First-principles data

| crystal | symmetry | theory | result | experiment |
|---|---|---|---|---|
| Cl1 Hg3 O1 | I213 | r²SCAN+rVV10 | formation energy -0.3 eV/atom | - |
| Au1 Gd3 Mg1 Pt1 | P3m1 | r²SCAN | volume 24 Å³/atom | - |
| C1 Ca1 Mn2 Si2 | P4/mmm | r²SCAN | volume 14 Å³/atom | - |
| As4 Cu1 Fe3 K1 | P2 | r²SCAN+rVV10 | formation energy -0.1 eV/atom | - |
| CoMnPN3 | P21 | r²SCAN+rVV10 | spin polarisation of a current along its best direction 0.0 %; largest altermagnetic splitting 0.00 eV; mean altermagnetic splitting 0.000 eV; lead of the best altermagnetic order over the best other -61.4 meV per magnetic atom | - |
| Al2 Sc3 Si4 Zr1 | Amm2 | r²SCAN | magnetic moment 0.0 μB/atom | - |
| HgO | P63/mmc | r²SCAN+rVV10 | formation energy -0.2 eV/atom | HgO (red, orthorhombic, Pnma): formation enthalpy -91 kJ/mol |
| CsZn4As3 | P4/mmm | HSE06 with spin-orbit coupling | calculated band gap 0.4 eV | - |
| Cd1 Cs1 Gd1 Te3 | Cmcm | GGA-PBE | density 5.48 g/cm³; energy above competing phases -20 meV/atom; cohesive energy 3.19 eV/atom | density 5.829 g/cm³ (orthorhombic, X-ray density) |
| Cl6 Cs2 Cu1 Hg1 | P42/mnm | r²SCAN+rVV10 | formation energy -1.5 eV/atom | - |
| Bi1 O3 Sr1 | Pnma | r²SCAN | magnetic moment 0.0 μB/atom | - |
| MgTcGe4 | I4/mcm | r²SCAN | volume 17 Å³/atom | - |
| K4 S10 Sc5 | C2/m | r²SCAN | magnetic moment 0.0 μB/atom | - |
| F1 Ga1 O1 | P41212 | HSE06 | calculated band gap 5.1 eV | - |
| clausthalite (PbSe) | - | GGA-PBE | density 7.91 g/cm³; energy above competing phases -321 meV/atom; cohesive energy 3.35 eV/atom | density 8.1 g/cm³ (clausthalite, cubic, single crystal), cohesive energy 523 kJ/mol (heats of formation) |
| Ba2MnO2(CO3) | Pc | r²SCAN | formation energy -2.4 eV/atom | - |